Computed values

IrSrBaH<sub>5</sub> (P-4m2) / DD-r2SCANH with spin-orbit coupling / excess of the least direct gap over the band gap by DD-r2SCANH: 0.04 eV
hexagonal LaCl3 (P63/m) / DD-r2SCANH with spin-orbit coupling / excess of the least direct gap over the band gap by DD-r2SCANH: 0.00 eV